DFT results

According to DFT-r2SCAN, CeMnAsO (P4/nmm) has a calculated minimum direct band gap of 0.12 eV.

According to HSEsol, Na₂AuP (Cmcm, no. 63) has a calculated Eg of 0.67 eV.

According to DFT-r2SCAN, Li2Ni7 (P-31m) has an E_compound − E_competing phases of 44 meV atom⁻¹.

According to PBEsol+DMFT at 600 K, paramagnetic, Ca₂Rh₃O₇ (C2/m, no. 12) (double counting: following, kelvin: 600) has a DMFT gap in the paramagnetic phase of 0.2 eV, a largest long-lived local moment along one axis in paramagnetic DMFT of 0.8 Bohr magnetons and a maximum instantaneous local moment along a single axis (DMFT) of 1.40 Bohr magnetons.

At the r²SCAN+U level, Sr₃CaMn₂O₈ (P4mm, no. 99) shows a heat of formation of -2.74 eV/atom.

At the DFT-r2SCAN level, KGd₄N₄F (I4/m, no. 87) shows a volume of 16.2 Å³ per atom.

At the r²SCAN+U level, SrFeSi₂O₆ (I4/m, no. 87) shows a heat of formation of -2.88 eV/atom.

At the DFT-r2SCAN level, NaBeAlF₆ (P3̄1c, no. 163) shows a magnetic moment per atom of 0.00 Bohr magnetons per atom.